First-principles data

scandium titanium niobium germanide Sc2TiNbGe2 (#115) by DFT (PBEsol) => density of electronic states g(E) within roughly 0.2 eV on either side of the Fermi level 0.879 states/eV per atom